DFT results

| crystal | symmetry | system | functional | result |
|---|---|---|---|---|
| trigonal Ba2MnO6Sn | P-3m1 | - | AM05+U | maximum site-projected spin moment 3.155 μ_B |
| IrO2 | P42/mnm | N substituting for O, 1 in 16 | SevenNet-l3i5 (machine-learned potential) | substitution energy E_sub 2.5 eV |
| orthorhombic CdIPSr | Pmm2 | substitutional Hg impurity at the Cd site, substituted fraction x = 1/8 | DFT-PBEsol | length of lattice vector a 4.497 Å; b lattice parameter 4.989 Å; cell length c 6.885 Å; average bond length at the dopant site (2 nearest neighbors) 2.417 Å; volume change per atom 0.434 % |
| In3GaN3As | Cm | under +1% of biaxial strain in the (11-20) plane (on the ordered crystal's own axes) | optB88-vdW | calculated energy gap between occupied and unoccupied states 0.000 eV |